{"formula": "CuU₂Si₂O₁₀(OH)₂·6H₂O", "sg": "#2", "xc": "DFT-r2SCAN", "m_e* along b [m₀]": 9.9}
{"formula": "CaHfO₃", "sg": "#127", "xc": "DFT-r2SCAN", "electron effective mass in the ab plane [m₀]": 0.73, "c-axis electron effective mass [m₀]": 0.38}
{"formula": "MgSi(BO3)2", "sg": "R-3", "xc": "DFT-r2SCAN", "electron effective mass in the ab plane [m₀]": 0.98, "c-axis electron effective mass [m₀]": 2.9}
{"formula": "NaSr₂AlAs₃", "sg": "#12", "xc": "r²SCAN+rVV10", "electron effective mass along a [m₀]": 0.17, "m_e* along b [m₀]": 0.84}
{"formula": "ordered Ba₀.₅Sr₀.₅CdF₄", "sg": "#82", "xc": "DFT-r2SCAN", "electron effective mass in the ab plane [m₀]": 0.56, "c-axis electron effective mass [m₀]": 0.54}
{"formula": "Cu₂HgI₂Cl₂", "sg": "#3", "xc": "r²SCAN+rVV10", "m_e* (4° from [10−1]) [m₀]": 0.18, "m_e* along b [m₀]": 0.41, "effective mass of electrons in the [101] direction [m₀]": 0.49}
{"formula": "NaBiVCl₆", "sg": "#163", "xc": "r²SCAN+U+rVV10", "electron effective mass in the ab plane [m₀]": 2.8, "c-axis electron effective mass [m₀]": 7.0}
{"formula": "C₁₂H₂₆Cl₄N₂O₂Pt", "sg": "#2", "xc": "r²SCAN+rVV10", "m_e* along b [m₀]": 0.81}
{"formula": "RbTl4Br2Cl3", "sg": "Immm", "xc": "r²SCAN+rVV10", "m_e* along b [m₀]": 0.38, "electron effective mass along a [m₀]": 0.42, "c-axis electron effective mass [m₀]": 3.1}
{"formula": "BiMnAlO₅", "sg": "#55", "xc": "r²SCAN+U", "m_e* along b [m₀]": 3.1, "electron effective mass along a [m₀]": 3.4, "c-axis electron effective mass [m₀]": 3.7}
{"formula": "SrHAsO₄", "sg": "#13", "xc": "DFT-r2SCAN", "m_e* (15° from [101]) [m₀]": 0.43, "m_e* along b [m₀]": 0.48, "m_e* (3° from [10−1]) [m₀]": 0.51}
{"formula": "CdTcO₄", "sg": "#15", "xc": "DFT-r2SCAN", "m_e* at 6° from c [m₀]": 2.9, "electron effective mass at 6° from the normal to the bc plane [m₀]": 13, "m_e* along b [m₀]": 19}